Computed values

At the r2SCAN on r2SCAN+rVV10 geometries level, a surface Ta atom (bonded to 10 Ta, and to Cl and Ta of the adsorbate; 0.1 Å above the adsorbate-free surface's top heavy atom; one of 2 alike) beside reacted TaCl5 (split into Cl3Ta (on Ta) and 2 × Cl (on Ta)) on adsorbate-free Ta(110) (at a coverage of 0.81/nm²) (remark: other products may be lower) shows a Bader charge on Ta in the ground state of 0.19 e, a Bader charge of Ta with the core hole (hole charge included) of -0.56 e and a spread of initial-state Ta 4f7/2 binding-energy shifts over like sites (maximum minus minimum) of 0.11 eV.

At the r2SCAN meta-GGA level, tantalum diffusion by exchange with a vacancy in AlIr (Pm$\bar{3}$m, cubic) (on the Ir sublattice, in a pair with one Ir vacancy) shows a Bader charge on Ta at the saddle point of -0.29 e, a Ta magnetic moment at the saddle point of 1.11 Bohr magnetons, a relaxation volume at the saddle point of 9.4 Å^3, a nearest tantalum-aluminum distance at the transition state of 2.63 angstrom and a nearest tantalum-iridium distance at the transition state of 2.78 angstrom.

At the r2SCAN on r2SCAN+rVV10 geometries level, a Ta atom (bonded to 5 Cl, and to F of the surface) of intact adsorbed TaCl5 on (101) face of alpha-cristobalite (SiO$_{2}$) bearing 4.9 fluorine atoms per square nanometer (at a coverage of 0.61/nm²) shows a Bader charge on Ta in the ground state of 2.51 e, a Bader charge of Ta with the core hole (hole charge included) of 2.23 e and a gain in QTAIM electron population of the adsorbate due to the core hole (exaggerates the charge transfer) of 0.07.

At the r2SCAN on r2SCAN+rVV10 geometries level, a Ta atom (bonded to 5 N, and to O of the surface) of intact adsorbed Ta(NMe2)5 on clean m-ZrO$_{2}$($\bar{1}$11) (at a coverage of 0.75/nm²) (remark: partly dissociated, with a bond stretched by over 18%) shows a Bader charge on Ta in the ground state of 2.66 e, a Bader charge of Ta with the core hole (hole charge included) of 2.38 e and a gain in QTAIM electron population of the adsorbate due to the core hole (exaggerates the charge transfer) of 0.28.

At the r2SCAN meta-GGA level, tantalum diffusion by exchange with a vacancy in TiRu (Pm$\bar{3}$m, cubic) (starting from an Ta_Ru–V_Ru pair, whose minimum-energy arrangement puts Ta on the Ti sublattice) shows a Bader charge on Ta at the saddle point of -0.48 e, a Ta magnetic moment at the saddle point of 0 Bohr magnetons, a relaxation volume at the saddle point of 6.4 Å^3, a nearest tantalum-titanium distance at the transition state of 2.67 angstrom and a nearest tantalum-ruthenium distance at the transition state of 3.02 angstrom.

At the r2SCAN meta-GGA level, a single Ta impurity in carbon-doped silicon oxide (SiCOH) with 25% CH$_{2}$ bridging (charge state 0, averaged over cells) (remark: the glass is a bond-switching model) shows a Ta Bader charge, initial configuration of migration of 1.92 e, a M$_{tot}$ (initial state of migration) of 1 Bohr magnetons, a Ta nearest-neighbor distance before migration of 1.81 angstrom and a strain energy of the glass in the initial state of migration of 10.31 eV.

According to r2SCAN meta-GGA, a Ta atom (bonded to 1 O at 1.90 Å and 5 N at 2.11 to 2.29 Å; in the electrode's outer plane) in a stack of non-crystalline Al$_{2}$O$_{3}$ confined between the (001) faces of two TaN electrodes (remark: one small model of the interface; the stack has a lower, rebuilt form) has a Bader charge on Ta in the ground state of 2.49 e.

At the r2SCAN on r2SCAN+rVV10 geometries level, a surface Ta atom (bonded to 6 O; 3.8 Å below the adsorbate-free surface's top heavy atom) beside the adsorbed product of the step O-H* + O-Ta(NtBu)(NEt2)2* → (O)2Ta(NtBu)(NEt2)* + HNEt2 (earlier: Ta(NtBu)(NEt2)3 binds at O-H and loses NEt2 as HNEt2) on am-Ta$_{2}$O$_{5}$ with a surface OH concentration of 4.7 per nm² (at a coverage of 0.79/nm²) (remark: one small patch, and a learned potential made the glass; the surface is metastable, as it has a lower form; the product may have lower forms) shows a Bader charge on Ta in the ground state of 2.92 e and a Bader charge of Ta with the core hole (hole charge included) of 2.81 e.